With r2SCAN, we obtain for AuRuNb<sub>2</sub> (No. 123) a Nb–Nb nearest-neighbor distance of 2.85 angstrom and a shortest Ru–Au bond length of 2.85 angstrom.
Calculations on bcc In with r2SCAN yield an In–In nearest-neighbor distance of 3.26 angstrom.
With r²SCAN+rVV10, we obtain for InAg<sub>5</sub>Te<sub>6</sub> (No. 12) a shortest Ag–Te bond length of 2.78 angstrom and a shortest In–Te bond length of 2.92 angstrom.
With r2SCAN, we obtain for Mo<sub>2</sub>EuNaO<sub>8</sub> (No. 82) a shortest Mo–O bond length of 1.78 angstrom, a shortest Eu–O bond length of 2.41 angstrom and a shortest Na–O bond length of 2.47 angstrom.
With r2SCAN, we obtain for Zn<sub>2</sub>Pt<sub>3</sub>Sr<sub>3</sub> (No. 63) a shortest Pt–Zn bond length of 2.59 angstrom and a shortest Sr–Pt bond length of 3.07 angstrom.
With r²SCAN+rVV10, we obtain for CuFrBr<sub>2</sub> (No. 84) a shortest Cu–Br bond length of 2.49 angstrom and a shortest Fr–Br bond length of 3.62 angstrom.
With r2SCAN, we obtain for La2PtSi2 (C2/m) a Si–Si nearest-neighbor distance of 2.40 angstrom, a shortest Pt–Si bond length of 2.48 angstrom, a shortest La–Pt bond length of 3.07 angstrom and a shortest La–Si bond length of 3.09 angstrom.
Calculations on TaVPd6 (P4/mmm) with r2SCAN yield a Pd–Pd nearest-neighbor distance of 2.75 angstrom, a shortest Ta–Pd bond length of 2.75 angstrom and a shortest V–Pd bond length of 2.78 angstrom.
Calculations on Ni<sub>3</sub>SrP<sub>3</sub> (No. 223) with r2SCAN yield a shortest Ni–P bond length of 2.18 angstrom and a shortest Sr–Ni bond length of 3.45 angstrom.
With r2SCAN, we obtain for IrFeS<sub>4</sub> (No. 14) a shortest Fe–S bond length of 2.22 angstrom and a shortest Ir–S bond length of 2.34 angstrom.
With r2SCAN, we obtain for AuNb<sub>2</sub>Hf (No. 99) a Nb–Nb nearest-neighbor distance of 2.80 angstrom and a shortest Hf–Au bond length of 2.90 angstrom.
With r2SCAN, we obtain for Ag<sub>17</sub>Cu<sub>3</sub> (No. 1) a Cu–Cu nearest-neighbor distance of 2.62 angstrom, a shortest Cu–Ag bond length of 2.69 angstrom and an Ag–Ag nearest-neighbor distance of 2.75 angstrom.